Na2O4PTl (space group I-42m, No. 121); DFT-r2SCAN; mean electron mass 0.67 electron masses
Na4GaI5 (space group C2/m); vdW-DF2 (remark: doubtful); mean electron mass 0.60 electron masses
Br2HfI4Tl2 (space group C2/m, No. 12); SCAN; mean electron mass 1.18 electron masses
ordered Sn0.5Si2.5N4 (space group Pm, No. 6); DFT-PBEsol; mean electron mass 0.51 electron masses